Simulation summary

methylated amorphous SiO2 (a model of SiOCH), with 2.8 Si-CH3 and 1.4 OH per nm², carrying the product of O-H* + Ru(tmm)(CO)3 → O-Ru(CO)3(tmm·H)*, H2 adsorbed, lateral cell area: 1.45 nm²; r2SCAN+rVV10 (remark: one patch of a glass that a learned potential made; the precursor's own reaction is doubtful; the slab may have a lower form); d_min(H_molecule–O_surface): 2.71 angstrom; net Bader charge on the adsorbed molecule: 0.00 e